The reaction SiH2Cl2(g) → SiHCl2* + H* (dissociative adsorption) at the two atoms of one dimer (bare Ge and bare Ge) on clean 2-layer Ge/Si(001)-2×1 (2.36 nm² surface cell) was studied in r2SCAN+rVV10, where its bond distance of the new Si-Ge bond in the product state equals 2.36 Å and its bond distance of the new H-Ge bond in the product state equals 1.54 Å.
Within r2SCAN+rVV10, the reaction Ge-H* + SiMe3(NMe2) → Ge-SiMe3* + HNMe2 (ligand exchange on a hydrogen-ended surface) on Ge(100)-(2×1), with one H on each dimer atom (1.28 nm² cell) is found to have a bond distance of the new Si-Ge bond in the product state of 2.40 Å.